{"formula": "trigonal ZrPtSe₂Te₂", "sg": "P3m1", "case": "neutral Zr on the Pt site (Zr_{Pt}) (next to 3 Se and 3 Te), 36-atom supercell, referenced to the pure elements", "xc": "r²SCAN", "remark": "doubtful: it includes the strain energy of another functional's geometry", "defect formation enthalpy ΔHf [eV]": -1.44}
{"formula": "Ga3As2Sb", "sg": "P-4m2", "case": "neutral Ga-on-As antisite (site 1 of 3), 24-atom cell, from the pure elements", "xc": "HSE", "remark": "doubtful: it includes the strain energy of another functional's geometry", "defect formation enthalpy ΔHf [eV]": 2.16}